Crystal  Space group  System  Method  Dilatation normal to the fault plane [Å]  Change in electron potential energy across the fault in the direction of the cation face [eV]
hexagonal SiC  P63mc, hexagonal  (3,2) stacking fault on (0001), polytype 4H (Ramsdell), Zhdanov stacking sequence running towards the Si face  DFT (r2SCAN)  -0.004  -0.063